DFT results

Q: What does r²SCAN ΔSCF on r²SCAN+rVV10 geometries give for a surface Co atom (bonded to 9 Co, and to Ti of the adsorbate; 0.2 Å below the adsorbate-free surface's top heavy atom) beside intact adsorbed TiCl4 on bare Co(0001) surface (θ = 1.19 nm⁻²) (remark: its lab check passed, but had no case like this; its calibration, in a metal, may not carry over; about the mean of a spin-split line)?
A: The Co 2p3/2 binding energy (referenced to the Fermi level, calibrated to one measured line) is 778.59 eV.